Calculated properties

Ac2NiMnO6 in No. 225 by PBE+U → net magnetization 0.50 μB/atom
Sm2AgIn3 in No. 156 by r2SCAN (remark: 4f moments left out) → net magnetization 0.00 μB/atom